Simulation summary

When Hf3SeS2 (Cmcm) is calculated with LAK (remark: doubtful: it includes the strain energy of another functional's geometry), the mixing energy relative to HfSe and HfS in the P63/mmc structure is 18.96 meV/atom.
We ran vdW-DF3-opt1 on graphite (carbon) (P6_3/mmc) (under uniaxial strain of +1% in the [1-100] direction) and found that its strain energy is 2.540 meV/atom and its axial stress under uniaxial loading (tensile positive) is 10.19 GPa.
When ZrMo2N3 (P4/nmm) is calculated with PET-OMat-S (machine-learned potential) (remark: without LO-TO splitting), the highest phonon wavenumber at q = 0 (without LO–TO splitting) is 578 1/cm.
When SnGeSi2O8 (Cmmm) is calculated with SCAN, the theoretical lowest direct band-gap energy E_dir is 3.285 eV.
We ran DFT-LDA on NaInGeF6 (P312) (remark: doubtful: it relaxed to a cell whose proportions differ from the given one's by over 8%) and found that its volume is 15.1 Å3/atom.
When Pb2CdSn3S6 (C2/m) is calculated with optB88-vdW, the E_f is -0.65 eV atom⁻¹.
When NaSrZnAs (Imm2) is calculated with DFT (PBEsol), the volume is 24.3 Å3/atom.
When KLiSnS2 (C2/m) (4 GPa) is calculated with r2SCAN meta-GGA, the lowest optical-branch frequency at the BZ center (negative for an imaginary mode) is 26.58 1/cm.
We ran OFR2 on La3LuAu4O4 (I4mm) and found that its volume is 19.1 Å3/atom.
When Ba2AuO2F (R-3m) is calculated with DFT (PBEsol), the volume is 21.9 Å3/atom.
When BaCrNiAs2 (I-4m2) (+3.6% biaxial strain in the (100) plane) is calculated with TASK (remark: doubtful), the theoretical band gap is 0.00 eV.
We ran r2SCAN meta-GGA on LaOs2Si2 (I4/mmm) and found that its ρ × λ parallel to the c axis is 10.13 10⁻¹⁶ Ω m².